Calculated properties

crystal & system & functional & remark & initial-state contribution to the In 1s binding energy shift from the average over In atoms in the defect-free film [eV] & initial-state ΔBE(In 1s) vs. the same atom without the defect [eV] \\
\hline
amorphous indium-gallium oxide (3:1 In:Ga) & In atom (bonded to 5 O and 1 H; to 5 O without the defect; 1.81 Å from the defect) at an O vacancy holding two H (charge 0; as two H on metals; the missing O was bonded to 3 In and 1 Ga; nearest metals Ga at 2.1 Å, In at 2.2 Å, In at 2.2 Å, In at 2.3 Å and In at 3.6 Å) & r2SCAN & not checked against measurements; a learned potential made the glass; with the core hole its sign may differ & 0.16 & -0.07 \\
amorphous In-Ga-Zn oxide (In:Ga:Zn = 2:1:2) & In atom (bonded to 6 O; 2.22 Å from the defect) at an O vacancy holding one H (charge +1; as H on metal; the missing O was bonded to 3 In and 1 Zn; nearest metals In at 1.8 Å, Zn at 2.0 Å, In at 2.2 Å, Ga at 3.5 Å and Zn at 3.7 Å) & r2SCAN & not checked against measurements; a learned potential made the glass; includes a lasting rearrangement of the glass; without the cell's charged background, about 0.2 eV higher per unit of positive charge; with the core hole its sign may differ & 0.16 & 0.47 \\
amorphous phase of In-Ga-Zn-O with 10:1:1 cation stoichiometry & In atom (with a share of the trapped electrons; neighbours O at 2.07, 2.15 and 2.34 Å; H at 2.00 Å; nearest metal In at 2.92 Å; 1.66 Å from the defect) at an O vacancy with one H 2.1 Å away (charge -1; as H on metal; the missing O was bonded to 3 In and 1 Zn; the metals nearest to the vacant site are In at 1.6 Å, In at 1.8 Å, Zn at 2.4 Å, In at 2.8 Å and In at 3.5 Å) & r2SCAN & not checked against measurements; a learned potential made the glass; it may ionize in a larger cell; metals trap two of the electrons, and in HSE06 such forms are almost never as stable as charge +1; without the cell's charged background, about 0.2 eV higher per unit of positive charge; with the core hole its sign may differ & 0.23 & 0.18 \\
amorphous phase of In-Ga-Zn-O with 5:1:6 cation stoichiometry & In atom (neighbours O at 2.04, 2.09, 2.14, 2.16 and 2.29 Å; nearest metal In at 3.07 Å; 2.15 Å from the defect) at an O vacancy (charge +2; the missing O was bonded to 3 In; nearest metals In at 2.1 Å, In at 2.3 Å, In at 2.4 Å, In at 3.0 Å and In at 3.2 Å) & r2SCAN & not checked against measurements; a learned potential made the glass; without the cell's charged background, about 0.2 eV higher per unit of positive charge; with the core hole its sign may differ & 0.27 & 0.84 \\
amorphous indium-gallium oxide (1:2 In:Ga) & In atom (bonded to 5 O; to 6 O without the defect; 2.54 Å from the defect) at interstitial H (charge -1; as a hydroxyl; nearest metals Ga at 2.3 Å, In at 2.5 Å, In at 2.5 Å, In at 2.8 Å and Ga at 3.1 Å) & r2SCAN & not checked against measurements; a learned potential made the glass; metals trap two of the electrons, and in HSE06 such forms are almost never as stable as charge +1; includes a lasting rearrangement of the glass; without the cell's charged background, about 0.2 eV higher per unit of positive charge; with the core hole its sign may differ & -0.09 & 0.61 \\
amorphous phase of In-Ga-Zn-O with 4:1:1 cation stoichiometry & In atom (bonded to 6 O; 3.33 Å from the defect) at interstitial H (charge -1; as H on metal; nearest metals Ga at 1.6 Å, In at 2.8 Å, In at 3.1 Å, In at 3.3 Å and Ga at 3.3 Å) & r2SCAN & not checked against measurements; a learned potential made the glass; usually not the lowest form at this charge; without the cell's charged background, about 0.2 eV higher per unit of positive charge; with the core hole its sign may differ & -0.11 & -0.12 \\
amorphous indium-gallium oxide (2:1 In:Ga) & In atom (bonded to 5 O; 2.54 Å from the defect) at interstitial H (charge -1; as a hydroxyl; nearest metals In at 2.5 Å, In at 2.6 Å, In at 2.7 Å, Ga at 2.8 Å and Ga at 3.1 Å) & r2SCAN & not checked against measurements; a learned potential made the glass; metals trap two of the electrons, and in HSE06 such forms are almost never as stable as charge +1; includes a lasting rearrangement of the glass; without the cell's charged background, about 0.2 eV higher per unit of positive charge; with the core hole its sign may differ & 0.51 & 0.44 \\
amorphous indium-zinc oxide (1:3 In:Zn) & In atom (bonded to 5 O; to 6 O without the defect; 2.66 Å from the defect) at an O vacancy (charge 0; the missing O was bonded to 3 In and 1 Zn; nearest metals In at 1.8 Å, In at 2.0 Å, Zn at 2.5 Å, In at 2.7 Å and In at 3.5 Å) & r2SCAN & not checked against measurements; a learned potential made the glass; it may ionize in a larger cell; with the core hole its sign may differ & 0.11 & 0.12 \\
amorphous indium-zinc oxide (5:1 In:Zn) & In atom (bonded to 6 O; 3.32 Å from the defect) at an O vacancy with one H 2.1 Å away (charge -1; as H on metal; the missing O was bonded to 3 In; the metals nearest to the vacant site are In at 1.7 Å, In at 1.8 Å, In at 2.2 Å, In at 3.6 Å and In at 3.9 Å) & r2SCAN & not checked against measurements; a learned potential made the glass; the structure isn't a minimum in HSE06; metals trap two of the electrons, and in HSE06 such forms are almost never as stable as charge +1; without the cell's charged background, about 0.2 eV higher per unit of positive charge; with the core hole its sign may differ & -0.23 & 0.07 \\
amorphous phase of In-Ga-Zn-O with 1:3:2 cation stoichiometry & In atom (bonded to 6 O; 3.67 Å from the defect) at an O vacancy holding one H (charge +1; as H on metal; the missing O was bonded to 2 Ga and 1 Zn; nearest metals Ga at 1.8 Å, Ga at 1.9 Å, Zn at 2.2 Å, Ga at 2.9 Å and Zn at 3.4 Å) & r2SCAN & not checked against measurements; a learned potential made the glass; without the cell's charged background, about 0.2 eV higher per unit of positive charge; with the core hole its sign may differ & -0.02 & 0.05 \\
amorphous In-Zn oxide (In:Zn = 1:5) & In atom (with a share of the trapped electrons; neighbours O at 2.13, 2.29 and 2.35 Å; nearest metal Zn at 2.95 Å; 1.5 Å from the defect) at an O vacancy (charge 0; the missing O was bonded to 2 In and 2 Zn; nearest metals In at 1.5 Å, Zn at 2.0 Å, In at 2.5 Å, Zn at 2.5 Å and Zn at 3.3 Å) & r2SCAN & not checked against measurements; a learned potential made the glass; includes a lasting rearrangement of the glass; with the core hole its sign may differ & 0.59 & 0.59 \\
amorphous indium-zinc oxide (2:1 In:Zn) & In atom (bonded to 6 O; 3.79 Å from the defect) at an O vacancy (charge +2; the missing O was bonded to 3 In; nearest metals In at 2.0 Å, In at 2.5 Å, In at 3.4 Å, In at 3.5 Å and In at 3.7 Å) & r2SCAN & not checked against measurements; a learned potential made the glass; without the cell's charged background, about 0.2 eV higher per unit of positive charge; with the core hole its sign may differ & 0.16 & 0.01 \\